{"compound": "Cs2ScCl5", "space_group": "P4/mmm", "system": "I_Cl center (6-fold site), sublattice concentration 1/20", "method": "AM05", "computed largest spacing between adjacent energy levels near the Fermi level [eV]": 3.328, "computed HOMO-LUMO energy gap ΔEHL [eV]": 3.328}
{"compound": "Al3Ga5P4As4", "space_group": "P-1", "method": "PET-OMat-S (machine-learned potential)", "isotropic shear modulus μ (Hill approximation) [GPa]": 17.93, "Young's modulus (Voigt–Reuss–Hill average) [GPa]": 48.83, "highest Γ-point phonon frequency of the simulation cell [cm^-1]": 316.1, "νH": 0.362, "longitudinal sound velocity vl (polycrystalline) [km s⁻¹]": 4.138, "S-wave velocity of the polycrystalline material [km s⁻¹]": 1.924}
{"compound": "Hf2Co2Zn", "space_group": "Immm", "system": "(010) face, 10.3 Å thick film", "method": "r2SCAN", "electronic density of states near the Fermi level (within about 0.2 eV) [states/eV per atom]": 0.762}
{"compound": "Rh2PtIn", "space_group": "P4/mmm", "system": "Cd_In center, sublattice concentration 1/8", "method": "HSEsol", "electronic density of states near the Fermi level (within about 0.4 eV) [states/eV per atom]": 0.523}
{"compound": "Cd4Hg4S5Te3", "space_group": "Pm", "system": "neutral S vacancy (site 4 of 5), 32-atom cell", "method": "r2SCAN", "average nearest-neighbor outward relaxation at the defect site [Å]": -0.004, "maximum host-atom displacement [Å]": 1.248}
{"compound": "Hf2BN", "space_group": "Cmcm", "system": "(100) surface, 8.3 Å film", "method": "r2SCAN", "γ_surf [J/m²]": 2.82}
{"compound": "Ca2Zn3", "space_group": "Immm", "method": "BLYP", "electronic density of states near the Fermi level (within about 0.2 eV) [states/eV per atom]": 0.599}
{"compound": "EuGaGe", "space_group": "P63/mmc", "system": "neutral Vac_Eu center (site 1 of 2), relative to the pure elements, supercell of 36 atoms", "method": "r2SCAN", "ΔEf [eV]": 3.11}
{"compound": "V5W4", "space_group": "I4/mmm", "system": "Mn_V center (8-fold site), sublattice concentration 1/15", "method": "MVS", "electronic density of states near the Fermi level (within about 0.4 eV) [states/eV per atom]": 0.899}
{"compound": "SrCuInSe3", "space_group": "P21/m", "system": "(010) surface, 8.1 Å film", "method": "r2SCAN", "computed Eg (direct) [eV]": 1.620}
{"compound": "MoIr2Co", "space_group": "I4/mmm", "system": "neutral Ir_Mo center, relative to the pure elements, supercell of 32 atoms", "method": "MACE-MPA-0 (machine-learned potential)", "ΔEf [eV]": 0.69}
{"compound": "In2Si2O7", "space_group": "C2/m", "system": "S substituting for O (site 3 of 3), 1 in 28", "method": "HISS", "remark": "doubtful: the cell isn't fully relaxed", "computed largest spacing between adjacent energy levels near the Fermi level [eV]": 4.700, "computed HOMO-LUMO energy gap ΔEHL [eV]": 4.700}
{"compound": "BaRhIrSn2", "space_group": "I-4m2", "system": "(100) face, 8.9 Å thick film", "method": "r2SCAN", "computed energy band gap [eV]": 0.00}
{"compound": "Co5Se8", "space_group": "I-4m2", "system": "neutral Se_Co center (4-fold site), supercell size: 26 atoms", "method": "PBEsol+DMFT", "maximum long-time d-shell magnetic moment in the paramagnetic phase [μ_B]": 0.306, "largest instantaneous d-electron local moment [μ_B]": 1.523}
{"compound": "Nb3AlC", "space_group": "Cmcm", "method": "TM", "electronic density of states near the Fermi level (within about 0.4 eV) [states/eV per atom]": 0.466}
{"compound": "cubic SrTiO3", "space_group": "Pm-3m", "system": "C_O center, sublattice concentration 1/24", "method": "r2SCAN+rVV10", "total magnetic moment per cell [μ_B]": 2, "highest spin moment of any atom [μ_B]": 1.024}
{"compound": "CrIr3", "space_group": "Pm-3m", "method": "r2SCAN", "electronic density of states near the Fermi level (within about 0.2 eV) [states/eV per atom]": 0.661, "average vF [10⁵ m/s]": 5.983, "spin polarization near the Fermi level [%]": 41.32, "highest spin moment of any atom [μ_B]": 2.409}
{"compound": "Ba2PtCu", "space_group": "R3m", "system": "Zr_Ba center (site 1 of 2), sublattice concentration 1/14", "method": "rev-vdW-DF2", "electronic density of states near the Fermi level (within about 0.4 eV) [states/eV per atom]": 0.775}
{"compound": "MgCd2SSe2", "space_group": "Cmc21", "system": "(100) face, 12.6 Å thick film", "method": "r2SCAN", "computed energy band gap [eV]": 2.42}
{"compound": "V5MnFe4", "space_group": "P4/mmm", "system": "(110) face, 4.0 Å thick film", "method": "PBEsol", "γ_surf [J/m²]": 2.75}
{"compound": "Nb6Ni7", "system": "film, in (10-11) orientation,, approximately 8 Å thick", "method": "r2SCAN", "E_vac − EF [eV]": 4.16}
{"compound": "PbSn2HgTe4", "space_group": "Pmmm", "system": "Sb_Sn center, sublattice concentration 1/8", "method": "r2SCAN", "lattice parameter a [Å]": 4.478, "b-axis length [Å]": 6.384, "c [Å]": 8.970, "change in average atomic volume [%]": 0.654}
{"compound": "Pb7S2Se3Te2", "space_group": "P-1", "system": "neutral Te_Se center (site 2 of 2), relative to the pure elements, supercell of 28 atoms", "method": "optB88-vdW", "remark": "doubtful: it includes the strain energy of another functional's geometry", "ΔEf [eV]": 0.64}
{"compound": "Ge5Si2C", "space_group": "Pm", "system": "Al substituting for Ge (site 4 of 5), 5% Al", "method": "r2SCAN", "lattice parameter a [Å]": 6.528, "b-axis length [Å]": 3.771, "c [Å]": 6.628, "⟨dNN⟩ (dopant site, 4-fold coordination) [Å]": 2.413, "change in average atomic volume [%]": 0.222}
{"compound": "SrWO4", "space_group": "C2/c", "system": "Re_W center, sublattice concentration 1/4", "method": "r2SCAN", "total magnetic moment per cell [μ_B]": 1, "highest spin moment of any atom [μ_B]": 0.412}
{"compound": "CoPtZn2", "space_group": "Fm-3m", "system": "(110) face, 8.3 Å thick film", "method": "r2SCAN", "magnetic moment per atom [μ_B/atom]": 0.40}
{"compound": "CuBi", "space_group": "Pmma", "system": "two-dimensional structure, 2-layer-thick film", "method": "r2SCAN+D3(BJ)", "remark": "doubtful", "E_vac − EF [eV]": 3.87}
{"compound": "CaLaInGa", "space_group": "F-43m", "system": "(110) face, 8.0 Å thick film", "method": "r2SCAN", "γ_surf [J/m²]": 0.76}
{"compound": "MoFePtNi", "space_group": "I-4m2", "method": "PBEsol", "E_form [eV per atom]": -0.15}
{"compound": "Sc2SnN", "space_group": "P63/mmc", "method": "optB88-vdW", "electronic density of states near the Fermi level (within about 0.2 eV) [states/eV per atom]": 0.320}
{"compound": "Mn2Ge", "space_group": "I4/mmm", "system": "(100) face, 8.8 Å thick film", "method": "HSE06", "computed energy band gap [eV]": 0.00}
{"compound": "SrMg7Al5", "space_group": "Cm", "system": "neutral Mg vacancy (next to 5 Al, 5 Mg and 2 Sr), 26-atom cell, from the pure elements", "method": "PET-MAD-S 1.6 (machine-learned potential)", "ΔEf [eV]": 0.94}